Computed values

Pt₅CoFe₂ in Pbam, (041) surface
functional: DFT (r2SCAN)
remark: on (041), C next to Pt, O to Co, Fe and Pt
energy of CO2's fragments side by side in r2SCAN: -0.69 eV